Simulation summary

Calculations on an isolated sheet of monoclinic Bi2Sb4Te9 in Cm, monoclinic (2-layer stack) with PBE+D3(BJ) (remark: doubtful) yield an electron affinity (EA) of 4.35 eV.
Calculations on a (110)-oriented tetragonal MgHf2N3I surface in P4/mmm, tetragonal (6.7 Å slab) with LDA yield an electron affinity (EA) of 4.61 eV.